First-principles data

According to r²SCAN+D3(BJ), AuCs<sub>5</sub>I<sub>4</sub> (I4/mmm, tetragonal) has a volume of 55.6 Å³ per atom.